First-principles data

With DFT (LDA), we obtain for K₂PbSe₂O₈ (#166) (-1.6% equibiaxial strain in (112̄0)) a calculated smallest direct gap of 3.947 eV.
Calculations on AgInCl4 (I-4) (on the lattice of NaInCl4) with DSH yield a calculated smallest direct gap of 5.996 eV.
With SOGGA11-X, we obtain for Al2PSb (R3m) (at 4 GPa) a calculated smallest direct gap of 2.888 eV.
With DFT (r2SCAN), we obtain for K₂CdGeS₄ (#82) a calculated smallest direct gap of 2.782 eV.
Calculations on Ca3N2 (P-3m1) (+1.2% biaxial strain in the (10-10) plane) with AM05 yield a calculated smallest direct gap of 1.982 eV. When unstrained Ca3N2 (α, anti-bixbyite, Ia-3) is measured, the band gap is 1.55 eV.
Calculations on Mg₂BeHg₃Te₆ (#156) (lattice fixed to that of Mg₂BeCd₃Te₆) with DFT-PBEsol (remark: doubtful: the gap is so narrow that the bands may be crossed or inverted) yield a calculated smallest direct gap of 0.050 eV.
Calculations on RbAgTiF₆ (#149) with DFT (r2SCAN) yield a calculated smallest direct gap of 2.992 eV.
With RS-DDH, we obtain for LaTe₂ (#12) (+1.5% uniaxial strain parallel to [100]) a calculated smallest direct gap of 1.406 eV.
Calculations on AuSbO₄ (#82) with r2SCANh yield a calculated smallest direct gap of 3.459 eV.
With HISS, we obtain for Zn₂GeO₄ (#74) (lattice fixed to that of Zn₂ZrO₄) a calculated smallest direct gap of 3.732 eV. Experimentally, unstrained Zn2GeO4 (R-3) has a band gap of 4.68 eV.
Calculations on Ca4AsBiO (I4mm) with hybrid DFT (HSE06) yield a calculated smallest direct gap of 1.951 eV and a hole mass (harmonic mean over directions) of 0.281 m_e.
Calculations on YInSe₂ (#166) with r2SCAN0 yield a calculated smallest direct gap of 3.116 eV.